At the r²SCAN+rVV10//rev-vdW-DF2 level, adsorbed cyclo-C(CH2CH3)CH(O)CHCHCHCH on the (10-15) surface of ruthenium (remark: the same calculation in rev-vdW-DF2 missed its lab check) shows a formation energy (against CH4(g), H2O(g) and H2(g)) of 6.11 eV.